r²SCAN+rVV10 gives the etch step (*Si)SiF3 + *Si-F → *Si + *Si + SiF4(g) (SiF4 leaving, with a neighbour's F; once the site has reacted with 2 F2) on Si(111) with every top Si atom bearing a single F (in-plane supercell area: 1.15 nm2) (remark: an adsorbed atom starts beneath the surface) a zero-point energy correction to the barrier height of -0.04 eV and a ΔE_ZPE for the reaction to the separated products of -0.05 eV.
r²SCAN+rVV10 gives the reaction La-O-H* + Hf(NMe2)4 → La-O-Hf(NMe2)3* + HNMe2 (next cycle's ligand exchange; following O-H* + LaCp3 → O-La(C5H5)2* + CpH and then O-La(C5H5)2* + H2O → O-La(C5H5)(OH)* + CpH and then O-La(C5H5)(OH)* + H2O → O-La(OH)2* + CpH; the grafted La is bonded to two O and two OH of the surface) on OH-terminated α-cristobalite SiO₂(101), 4.9 single SiOH/nm² (1.63 nm² simulation cell) (remark: other bonds change too) a difference in zero-point energy between the transition state and the adsorbed state of -0.10 eV and a zero-point vibrational contribution to ΔE_ads in the pre-reaction state of 0.08 eV.